Formula	Space group	Case	Functional	Result
4H-CSi	-	complex of the C vacancy and a substitutional B impurity at the C site, 4H polytype, charge 0, spin 1/2, on the quasi-cubic site of C and the quasi-cubic site of C, about C1 symmetry, nucleus: C with 4 Si at 1.86 to 1.90 Å, 1.86 Å from the atom with the most spin	PBEsol on HSE06 geometries	¹³C Fermi contact term a 18.0 MHz; b(¹³C) (where A∥ = a + 2b) 2.77 MHz; ∫(ρ↑ − ρ↓) dV over the atom's Voronoi cell 0.031 electrons
C	Fd-3m	complex of a vacancy and a substitutional O impurity, charge -2, spin 1, about Cs symmetry, nucleus: C with 3 C at 1.49 to 1.50 Å, 2.69 Å from the atom with the most spin, mean of 2 alike	DD-PBE0 on HSE06 geometries	¹³C Fermi contact term a 132 MHz; b(¹³C) (where A∥ = a + 2b) 26.5 MHz; ∫(ρ↑ − ρ↓) dV over the atom's Voronoi cell 0.498 electrons
alpha-quartz O<sub>2</sub>Si	P3<sub>2</sub>21	substitutional C impurity at the O site, charge -1, spin 1/2, about C1 symmetry, nucleus: C with 2 Si at 1.74 Å, part of the defect and with the most spin	HSE06	¹³C Fermi contact term a 48.6 MHz; b(¹³C) (where A∥ = a + 2b) 63.8 MHz; ∫(ρ↑ − ρ↓) dV over the atom's Voronoi cell 0.800 electrons; l = 0 projected spin population in the atom's PAW sphere 0.019 electrons; p-orbital spin population in the atom's PAW sphere 0.355 electrons